Simulation summary

compound	case	theory	remark	vacancy hopping barrier through exchange with a neighbouring Ni atom [eV]
amorphous Ni50Ta50 with one nickel atom removed	mean across local environments, one per site	r²SCAN	not checked against measurements; a learned potential made the glass; only 2 sites gave a value; sites were chosen for an easy hop of the host's atom	1.53